First-principles data

compound, case, method, remark, shortest O–Si interatomic distance involving the solute [angstrom], shortest O–W interatomic distance involving the solute [angstrom], Bader charge of the oxygen solute [e], Hirshfeld spin moment of the O solute [Bohr magnetons], O solute Voronoi volume [Å³]
interstitial O at the coincidence interface of tetragonal WSi2(110) with Si-terminated 3C-SiC(111), "most stable site, one solute atom per 0.71 nm², matched at 4:9 surface cells, rotated by 0.2°, SiC strained by -1.7% and -2.5%", r2SCAN, "an idealized interface, with no sites tried inside the SiC", 1.66, 2.20, -1.69, 0.00, 11.0